Computed values

Pt3P2Se2 (I213)
functional: GGA-PBE
formation energy per atom: -0.2 eV per atom

PdAuSn8 (C222)
functional: r²SCAN
formation energy per atom: -0.1 eV per atom

In4GeO8 (C2/m)
functional: GGA-PBE
remark: doubtful: it includes the strain energy of another functional's geometry
formation energy per atom: -1.5 eV per atom

WGeSi2O8 (P3m1)
functional: revTPSS
remark: doubtful: it includes the strain energy of another functional's geometry
formation energy per atom: -2.1 eV per atom

TaCrRu2N4 (P3m1)
functional: SevenNet-l3i5 (machine-learned potential)
formation energy per atom: -0.1 eV per atom

TiGeSi4N8 (I-4)
functional: GGA-PBE
remark: doubtful
formation energy per atom: -0.8 eV per atom

rubidium copper bismuth chloride (Rb2CuBiCl6) (P-3m1)
functional: PET-OMat-S (machine-learned potential)
formation energy per atom: -1.4 eV per atom

alpha-Ga2O3 (R-3c)
functional: r²SCAN
remark: doubtful: it includes the strain energy of another functional's geometry
formation energy per atom: -2.1 eV per atom
measured: Ga2O3 (C2/m): formation enthalpy = -1089 kJ/mol (298.15 K)